DFT results

Within r²SCAN, an Rh atom occupying an Ti site in amorphous TiSi (arithmetic mean over sites) (remark: not checked against measurements; a learned potential made the glass; some hops don't start from their lowest state; some hops differ from the host atom's; sites were chosen for an easy hop of the host's atom) is found to have a binding energy with an adjacent titanium vacancy, positive when binding is favorable of -0.30 eV and a vacancy-hop activation energy relative to Ti self-diffusion (migration barrier difference minus binding energy) of 0.07 eV.
Within r²SCAN, an Cu atom occupying an Ti site in amorphous Ti42Si8N50 (arithmetic mean over sites) (remark: not checked against measurements; a learned potential made the glass; some hops differ from the host atom's; sites were chosen for an easy hop of the host's atom) is found to have a binding energy with an adjacent titanium vacancy, positive when binding is favorable of 0.15 eV.